Calculated properties

Compound; Case; Theory; Remark; IAO atomic charge of nitrogen in the electronic ground state [e]
SiO₂-on-Si₃N₄ structure; "N atom (bonded to 4 Si at 1.82 to 1.89 Å; 4.4 Å from the defect's centre; 1.7 Å into the amorphous Si3N4 from the interface) at an O vacancy (charge +2; 1.4 Å into the amorphous SiO2 from the interface) in a stack"; hybrid DFT (HSE06); one small model of the interface; -1.07
Si₄O₅N₂ on (001) silicon; "N atom (bonded to 3 Si at 1.71 to 1.72 Å; 3.0 Å into the amorphous Si4O5N2 from the interface) in a stack"; hybrid DFT (HSE06); one small model of the interface; -1.18
Si3N4 on Si(001); "N atom (bonded to 3 Si at 1.78 to 1.84 Å; 2.4 Å from the defect's centre; 2.5 Å into the amorphous Si3N4 from the interface) at an N vacancy (charge -1; 3.3 Å into the amorphous Si3N4 from the interface) in a stack"; hybrid DFT (HSE06); one small model of the interface; -1.10
Si₃N₄ on the polar planes of GaN; "N atom (bonded to 3 Si at 1.69 to 2.14 Å; 2.7 Å from the defect's centre; 3.4 Å into the amorphous Si3N4 from the interface at the Ga face (0001) of GaN) at an N vacancy (charge -1; 3.7 Å into the amorphous Si3N4 from the interface at the Ga face (0001) of GaN) in a stack"; hybrid DFT (HSE06); "one small model of the interface; includes a wider rearrangement of the stack; atoms move off their sites"; -1.10
HfO₂ on InGa₃Zn₂O₈ (both amorphous); "added N atom (bonded to 1 O at 1.49 Å, 2 Ga at 1.97 Å and 1 In at 2.31 Å; 6.7 Å into the amorphous InGa3Zn2O8 from the interface) at an O vacancy with added N (charge +1; 6.7 Å into the amorphous InGa3Zn2O8 from the interface) in a stack"; hybrid DFT (HSE06); "one small model of the interface; includes a wider rearrangement of the stack"; -0.51
pseudomorphic Al0.5Ga0.5N on GaN(0001); "N atom (bonded to 1 Al at 1.90 Å and 3 Ga at 1.96 Å; 1.0 Å into the Al0.5Ga0.5N from the interface at the Ga face (0001) of GaN) in a stack"; hybrid DFT (HSE06); "one small model of the interface; the alloy is an ordered stand-in"; -0.91
SiO2 on the polar faces of Al0.25Ga0.75N; "N atom (bonded to 1 Si at 1.82 Å and 3 Ga at 1.94 to 1.95 Å; 0.7 Å into the Al0.25Ga0.75N from the interface at the N face (000-1) of Al0.25Ga0.75N) in a stack"; hybrid DFT (HSE06); one small model of the interface; -0.93
SiO2 on the polar faces of GaN; "N atom (bonded to 1 Si at 1.80 Å and 3 Ga at 1.94 to 1.97 Å; 0.7 Å into the GaN from the interface at the N face (000-1) of GaN) in a stack"; hybrid DFT (HSE06); one small model of the interface; -0.92